DFT results

With DFT-PBE, we obtain for monoclinic yttrium aluminum indium nitride (YAl$_2$InN$_4$) (space group P2/m) (remark: doubtful) a mean electron effective mass of 0.15 electron masses.
With DFT-PBE, we obtain for rhombohedral lithium tantalum niobium oxide (Li$_2$TaNbO$_6$) (space group R-3) (+1.6% (0001) biaxial strain) a mean electron effective mass of 0.61 electron masses.
With DFT-PBE, we obtain for monoclinic GeO$_8$Sn$_3$ (space group P2) a mean electron effective mass of 0.13 electron masses.
With DFT (LDA), we obtain for lithium tetrabromoaluminate (LiAlBr4) (space group #65) a mean electron effective mass of 0.31 electron masses.
With DFT-PBEsol, we obtain for ZnSiO3 (space group Pnma) a mean electron effective mass of 0.31 electron masses.
With DFT-PBE, we obtain for tetragonal lanthanum lutetium aluminum oxide (LaLuAl$_2$O$_6$) (space group I-42m) (at 3 gigapascals) a mean electron effective mass of 0.73 electron masses.
With DFT-r2SCAN, we obtain for monoclinic copper indium gallium oxide (Cu$_2$InGaO$_4$) (space group C2/m) (uniaxially strained by +2% along [001]) a mean electron effective mass of 0.48 electron masses.
Calculations on ZrSiC2 (space group P3m1) with DFT-PBE (remark: doubtful) yield a mean electron effective mass of 0.63 electron masses.